O2 Ti1 [P4_2/nmc, No. 137] | LDA | ΔE_f -3.30 eV per atom [lab value: O2 Ti1 (phase not stated): formation enthalpy = -944.7 kJ/mol (298 K)]
O6 Sn1 Sr2 Ti1 [Pmm2, No. 25] | r2SCAN | ΔE_f -2.95 eV per atom
Mo2 S1 Se1 Te6 W2 [Pm, No. 6] | LDA (remark: doubtful: it includes the strain energy of another functional's geometry) | ΔE_f -0.34 eV per atom
TiNiZn2 [Fm-3m] | r2SCAN | ΔE_f -0.23 eV per atom
TaReS3Se [P3m1] | LDA | ΔE_f -0.87 eV per atom
La1 Re1 Zn2 [P4/mmm, No. 123] | PBE (remark: doubtful: it includes the strain energy of another functional's geometry) | ΔE_f 0.24 eV per atom
Rb5Hg3 [P3m1] | PBEsol (remark: doubtful: it includes the strain energy of another functional's geometry) | ΔE_f -0.07 eV per atom
HfTi3N4 [P4/mmm] | optB88-vdW (remark: doubtful: it includes the strain energy of another functional's geometry) | ΔE_f -1.93 eV per atom
LaZrCoAu [Amm2] | AM05 (remark: doubtful: it includes the strain energy of another functional's geometry) | ΔE_f -0.28 eV per atom
Si2 W1 [P6/mmm, No. 191] | r2SCAN | ΔE_f 0.44 eV per atom [lab value: Si2 W1 (I4/mmm): formation enthalpy = -22.168 kcal/mol (298 K)]
InAg3O2 [Cmme] | MACE-MPA-0 (machine-learned potential) | ΔE_f -0.27 eV per atom
Si2CGe [R3m] | PBEsol | ΔE_f 0.39 eV per atom
Rh2CuAl5 [Pm] | PBE | ΔE_f -0.51 eV per atom
Ga1 N2 Sc1 [P-3m1, No. 164] | PET-OMAD-S (machine-learned potential) | ΔE_f -1.12 eV per atom
Cu4 Ga1 O8 Sc3 [P-3m1, No. 164] | MACE-MPA-0 (machine-learned potential) | ΔE_f -2.24 eV per atom
Mg1 S6 Zn5 [P3m1, No. 156] | SevenNet-0 (machine-learned potential) | ΔE_f -0.90 eV per atom
Ni2 W3 [Immm, No. 71] | PET-OMat-S (machine-learned potential) | ΔE_f 0.15 eV per atom
beta-quartz GeO2 | PBEsol+D3 (remark: doubtful: it includes the strain energy of another functional's geometry) | ΔE_f -1.41 eV per atom [lab value: GeO2 (phase not stated): formation enthalpy = -580 kJ/mol (298 K)]
Al1 Ga2 In1 O6 [R3, No. 146] | r2SCAN (remark: doubtful: it includes the strain energy of another functional's geometry) | ΔE_f -2.26 eV per atom
Ge2 Sn1 Te3 [I4/mmm, No. 139] | PBE | ΔE_f -0.12 eV per atom
As1 Bi1 [P6_3mc, No. 186] | PBEsol | ΔE_f 0.14 eV per atom
In2ClBr [P4/mmm] | PBE | ΔE_f -0.75 eV per atom
BiSbSTe2 [R3m] | PBE+D3(BJ) | ΔE_f -0.24 eV per atom
Ca2 O6 Ta1 Ti1 [I4/m, No. 87] | PBEsol | ΔE_f -3.14 eV per atom